First-principles data

Nb<sub>2</sub>WS<sub>5</sub>Se (Cm) | r2SCAN meta-GGA | density of states within about 0.4 eV of the Fermi level: 0.574 states/eV per atom
BaCaMg (C2/m), Zn-for-Mg substitution (Zn<sub>Mg</sub>), on 1 of 12 sublattice sites | DFT (PBEsol) (remark: doubtful: the average over energy may be far from the value at the Fermi level itself, and can even change the other way) | density of states within about 0.4 eV of the Fermi level: 1.226 states/eV per atom
MoCrC<sub>2</sub> (P-3m1), neutral Cr vacancy defect (v<sub>Cr</sub>) (site 2 of 2), calculated in a cell of 32 atoms | DFT (PBEsol) | density of states within about 0.4 eV of the Fermi level: 0.506 states/eV per atom
NbMo3S6Se2 (Pm) | GFN1-xTB (tight binding) | density of states within about 0.4 eV of the Fermi level: 0.414 states/eV per atom